| formula | symmetry | system | method | remark | result | measured |
|---|---|---|---|---|---|---|
| antimonselite (Sb₂Se₃) | - | freestanding sheet, 2 monolayers | HSE06@PBE | - | theoretical smallest direct gap 1.375 eV | bulk Sb2Se3 (orthorhombic, Pnma): smallest direct gap = 1.17 eV (298 K) |
| TiS2I2 | P-1 | sheet, 1 layer | HISS | - | theoretical smallest direct gap 2.261 eV | - |
| Pb3 S2 Se3 Sn2 | R3m | (112̄0) facet, 8.4 Å slab | HSE06 | doubtful: the cells may differ in a second way, such as a distortion that only some of them made, so their differences needn't come from the stated change | theoretical smallest direct gap 1.597 eV | - |
| Mg1 O1 | P6₃mc | (112̄0) facet, 8.1 Å slab | r2SCAN | - | theoretical smallest direct gap 3.557 eV | bulk Mg1 O1 (Fm-3m): band gap = 7.83 eV |
| H4 K1 Mg1 Rb1 | I4mm | (1 0 0) facet, 10.1 Å slab | sX-LDA | - | theoretical smallest direct gap 2.923 eV | - |
| KNa2Sb | Fm-3m | (110) surface, 5.4 Å film | HISS | - | theoretical smallest direct gap 0.907 eV | KNa2Sb (cubic, AlCu2Mn type, Fm-3m): band gap = 1.0 eV (p-type) |
| Cl4 I1 Rb5 | C2/m | (1 0 0) facet, 13.7 Å slab | HSE06 | - | theoretical smallest direct gap 4.152 eV | - |
| Ge2SeTe | Cm | - | r2SCAN | - | theoretical smallest direct gap 0.839 eV | - |
| GaAl3P3As | P3m1 | (11-20) surface, 7.8 Å film | TM | - | theoretical smallest direct gap 1.866 eV | - |
| Bi1 Ge1 Li1 Te3 | P3m1 | (112̄0) facet, 4.3 Å slab | LDA | - | theoretical smallest direct gap 1.299 eV | - |
| Rb2CdSnTe4 | I-42m | (100) surface, 13.1 Å film | HSE06 | - | theoretical smallest direct gap 1.941 eV | - |
| As1 Cu1 Ge1 S1 | R3m | (112̄0) facet, 3.8 Å slab | r²SCAN+SOC | - | theoretical smallest direct gap 1.227 eV | - |
| RbGeSbBr6 | P312 | (11-20) surface, 10.8 Å film | sX-LDA | - | theoretical smallest direct gap 2.657 eV | - |
| As1 Sr1 | P6̄m2 | (112̄0) facet, 12.0 Å slab | HSE06 | - | theoretical smallest direct gap 0.253 eV | - |
| Hg3 Te5 Zn2 | C2 | - | HSE06 | - | theoretical smallest direct gap 0.719 eV; directional harmonic mean hole mass ⟨1/mh*⟩⁻¹ 0.129 m0 | - |
| Hf1 O2 | Pmn2₁ | - | r²SCAN-L | - | theoretical smallest direct gap 4.327 eV | Hf1 O2 (phase not stated): smallest direct gap = 5.9 eV |